DFT results

According to HSE06+D3(BJ), an O vacancy with added 2 H near the interface of amorphous Al2O3 on SnO(001) (z = 2.7 Å into SnO, with z = 0 at interface 1) (remark: one site in one model; includes a wider rearrangement of the stack; the passivant doesn't stay bonded at the defect; not checked against measurements) has a binding energy (positive if bound) relative to 2 free H atoms (charge +1 before and after) of 4.53 eV.
At the HSE06 level, an N vacancy with added 2 H near the interface of pseudomorphic Al0.25Ga0.75N on GaN(0001) (1.0 Å into the Al0.25Ga0.75N from interface 1, the Ga face, (0001), of GaN against Al0.25Ga0.75N) (remark: one site in one model; not checked against measurements) shows a binding energy (positive if bound) relative to 2 free H atoms (charge +3 before and after) of 5.14 eV, a binding energy (positive if bound) relative to 2 free H atoms (charge +2 before and after) of 3.36 eV, a binding energy (positive if bound) relative to 2 free H atoms (charge +1 before and after) of 4.06 eV, a binding energy (positive if bound) relative to 2 free H atoms (charge 0 before and after) of 3.80 eV, a binding energy (positive if bound) relative to 2 free H atoms (charge -1 before and after) of 3.80 eV and a binding energy (positive if bound) relative to 2 free H atoms (Fermi level at the VBM of GaN) of 5.14 eV.
According to HISS, a V_N–2H complex near the Al2O3/GaN(0001) interface (distance from interface 1 4.1 Å, within GaN, (0001) Ga-face in contact with Al2O3) (remark: one site in one model; not checked against measurements) has a binding energy (positive if bound) relative to 2 free H atoms (Fermi level at mid-gap of GaN) of 4.53 eV and a binding energy (positive if bound) relative to 2 free H atoms (Fermi level at the CBM of GaN) of 4.16 eV.
At the HISS level, an O vacancy with added 2 H near the interface of monoclinic HfO2(001) on amorphous SiO2 (2.5 Å into the monoclinic HfO2 from interface 1) (remark: one site in one model; not checked against measurements) shows a binding energy (positive if bound) relative to 2 free H atoms (Fermi level at the CBM of monoclinic HfO2) of 5.86 eV.
At the HSE06 level, oxygen vacancy with 2 incorporated hydrogen atoms near the interface of amorphous La2O3 on amorphous SiO2 (z = 0.5 Å into amorphous La2O3, with z = 0 at interface 1) (remark: one site in one model; a nearby site is lower; a lower state of another sort isn't counted; includes a wider rearrangement of the stack; a lower structure may be missing; not checked against measurements) shows a binding energy (positive if bound) relative to 2 free H atoms (charge +2 before and after) of 6.10 eV.